First-principles data

compound	symmetry	system	method	remark	result
NbSiC2	P6_3mc	neutral vacancy on the Nb sublattice (V_{Nb}), 32-atom cell	GGA-PBE	-	DOS near E_F (about ±0.4 eV) 0.295 states/eV per atom
MnRuO3 (manganese ruthenium oxide)	R3c	-	DFT-LDA	-	DOS near E_F (about ±0.4 eV) 0.576 states/eV per atom; DOS spin polarization near E_F 40.64 %; largest local spin magnetic moment μ_spin 3.113 μ_B
Tl-In compound TlIn	R-3m	-	r2SCAN meta-GGA	-	DOS near E_F (about ±0.4 eV) 0.475 states/eV per atom
Ta6CN2	P-31m	S dopant on a N site (S_{N}), 1 in 6	DFT-LDA	-	DOS near E_F (about ±0.4 eV) 0.365 states/eV per atom
Ta4BC	P4/mcc	Mo dopant on a Ta site (Mo_{Ta}), 1 in 16	r2SCAN meta-GGA	doubtful: the cells may differ in a second way, such as a distortion that only some of them made, so their differences needn't come from the stated change	DOS near E_F (about ±0.4 eV) 0.407 states/eV per atom
Co2NiSi6	Immm	neutral Si-on-Co antisite, 36-atom cell	r2SCAN meta-GGA	-	DOS near E_F (about ±0.4 eV) 0.212 states/eV per atom
sudburyite (palladium monoantimonide)	P6_3/mmc	Bi dopant on a Sb site (Bi_{Sb}), 1 in 16	GGA-PBE	-	DOS near E_F (about ±0.4 eV) 0.470 states/eV per atom
CuLaSrBO5	P4bm	-	r2SCAN meta-GGA	-	DOS near E_F (about ±0.4 eV) 0.096 states/eV per atom
TaSiC2	P3m1	-	RPBE	-	DOS near E_F (about ±0.4 eV) 0.289 states/eV per atom
Ti2VS4Se2	P3m1	Cl substituting for Se (site 2 of 2), 1 in 8	r2SCAN+D3(BJ)	-	DOS near E_F (about ±0.4 eV) 0.352 states/eV per atom; DOS spin polarization near E_F 39.44 %; total magnetic moment per cell 4.431 μ_B; largest local spin magnetic moment μ_spin 1.190 μ_B
zinc-blende Sn0.5Ge0.5	-	-	DFT-LDA	-	DOS near E_F (about ±0.4 eV) 0.044 states/eV per atom; Hill-averaged shear modulus G_H 36.84 GPa; E_Hill 90.54 GPa; second-order elastic constant C11 91.53 GPa; second-order elastic constant C12 37.71 GPa; second-order elastic constant C44 45.46 GPa
Pt5AgCu3Al3	P2/m	neutral Cu vacancy (next to 4 Al and 8 Pt), 24-atom cell	GGA-PBE	-	DOS near E_F (about ±0.4 eV) 0.241 states/eV per atom
VYSi2S2	P4mm	-	GGA-PBE	-	DOS near E_F (about ±0.4 eV) 0.433 states/eV per atom; DOS spin polarization near E_F 21.97 %; largest local spin magnetic moment μ_spin 0.485 μ_B
Co-Pd-Ni compound CoPd2Ni	P4/mmm	-	DFT-LDA	-	DOS near E_F (about ±0.4 eV) 1.510 states/eV per atom; DOS spin polarization near E_F -67.07 %; largest local spin magnetic moment μ_spin 1.920 μ_B
RhAsSe3	C2/m	-	GGA-PBE	-	DOS near E_F (about ±0.4 eV) 0.170 states/eV per atom
ordered Sn0.25Si0.625Ge0.125	P3m1	In dopant on a Ge site (In_{Ge}), 1 in 4	GGA-PBEsol	doubtful	DOS near E_F (about ±0.4 eV) 0.116 states/eV per atom
NbSiP	P4/nmm	neutral vacancy on the Si sublattice (V_{Si}), 24-atom cell	r2SCAN meta-GGA	-	DOS near E_F (about ±0.4 eV) 0.311 states/eV per atom
W3MoSi8	P2/m	-	r2SCAN meta-GGA	-	DOS near E_F (about ±0.4 eV) 0.096 states/eV per atom
GaBSb2	P3m1	neutral Ga-on-Sb antisite defect (Ga_{Sb}) (next to 4 B), 32-atom cell	GGA-PBEsol	-	DOS near E_F (about ±0.4 eV) 0.141 states/eV per atom
TiTaO4	Cmmm	under -1% of biaxial strain in the (100) plane ({110} on the underlying tetragonal axes)	WC	doubtful	DOS near E_F (about ±0.4 eV) 0.456 states/eV per atom; DOS spin polarization near E_F 30.42 %; largest local spin magnetic moment μ_spin 0.353 μ_B
WGeSi	I4mm	-	GGA-PBE	-	DOS near E_F (about ±0.4 eV) 0.194 states/eV per atom
NbWS2Se2	P-6m2	Cl substituting for Se, 25% Cl	GFN1-xTB (tight binding)	-	DOS near E_F (about ±0.4 eV) 0.395 states/eV per atom
B1 columbium carbide	-	neutral vacancy on the Nb sublattice (V_{Nb}), 54-atom cell	r2SCAN meta-GGA	-	DOS near E_F (about ±0.4 eV) 0.314 states/eV per atom
Li-Ca-Tl compound LiCa2Tl	Fm-3m	Ge dopant on a Tl site (Ge_{Tl}), 1 in 8	GGA-PBE	-	DOS near E_F (about ±0.4 eV) 0.485 states/eV per atom